Calculated properties

1. substrate-free ZrO₂ film 6 cation layers thick, cut parallel to the (001) plane of the monoclinic P21/c crystal, 2 × 1 lateral supercell, no passivation, Lu_Zr ×2 and V_O ×1 per 54 Å² cell, dopants in the mid-slab layers: LDA on r²SCAN+rVV10 geometries (remark: not checked against measurements; the doped film is only metastable) solution energy (taking up bixbyite Lu2O3 and giving off monoclinic ZrO2) 0.421 eV per Lu, magnitude of the change on doping in the vacuum-level step 0.08 eV